Computed values

compound  system  theory  remark  initial-state contribution to the O 1s binding energy shift from the average over O atoms in the defect-free film [eV]  O 1s binding energy shift in the initial-state approximation, relative to the same atom without the defect [eV]
a-InGaZnO4 obtained at a quenching rate of 3 K ps⁻¹  O atom (bonded to 1 Ga and 2 Zn; 2.74 Å from the defect) at an O vacancy holding one H (charge +1; as H on metal; the missing O was bonded to 2 Ga and 1 Zn; nearest metals Ga at 1.8 Å, Ga at 2.0 Å, Zn at 2.7 Å, Zn at 2.9 Å and Zn at 3.2 Å)  r2SCAN  not checked against measurements; a learned potential made the glass; without the cell's charged background, about 0.2 eV higher per unit of positive charge; with the core hole its sign may differ  -0.07  0.20